Calculated properties

crystal; symmetry; system; theory; remark; calculated band gap [eV]; experiment
monoclinic MnPt2Cu6; No. 12; -; r2SCAN; not the ground state; 0.00; -
(10-10) hexagonal Sc2HfB6 surface; No. 191; 18.8 Å film; PBEsol; -; 0.00; -
Ni6SiGe; Fm-3m; -; r2SCAN; -; 0.00; -
cubic TiMnCoGe; No. 216; -; HSE06; -; 1.22; -
Cs2PuO2Cl4; C2/m; (001) surface, 5.9 Å film; PBEsol; doubtful: the gap is so narrow that the bands may be crossed or inverted; 0.09; -
CuTa2O6; P-1; (001) surface, 5.9 Å film; r2SCAN; not the ground state; 1.89; bulk CuTa2O6 (phase not stated): band gap = 2.4 eV
RaO; Fm-3m; (110) surface, 10.0 Å film; HSE06; -; 1.81; -
orthorhombic ordered Sn1.5Si1.5C; No. 25; -; LAK; -; 0.00; -
Ga2Al3As3Sb2; Imm2; (100) surface, 6.2 Å film; MS-B86bl; doubtful: the gap is so narrow that the bands may be crossed or inverted; 0.03; -
(010) monoclinic Tl3SeF surface; No. 11; 4.2 Å film; HSE06; -; 2.59; -
Sr2LaF8; Immm; (001) surface, 18.2 Å film; HSE06; -; 0.00; -
(001) tetragonal Nb2Sn surface; No. 139; 4.5 Å film; PBEsol; -; 0.00; -